Calculations on a (11-20)-oriented surface of Pt3TiSi6 (space group P3m1, #156) (3.8-Å-thick slab) with GGA-PBEsol yield a surface energy γ of 1.44 J/m^2. Calculations on a (1 0 1)-oriented surface of GaNb4Sb2 (space group I4/mcm, #140) (11.2-Å-thick slab) with HISS (remark: doubtful: it includes the strain energy of another functional's geometry) yield a surface energy γ of 1.93 J/m^2. Calculations on a (11-20)-oriented surface of Al2Ga3N3P2 (space group R3m, #160) (5.1-Å-thick slab) with r²SCAN yield a surface energy γ of 0.94 J/m^2. With GGA-PBEsol, we obtain for the (10-10) surface of Zr2V3Pt (space group P63/mmc) (13.2 Å film) a surface energy γ of 2.56 J/m^2.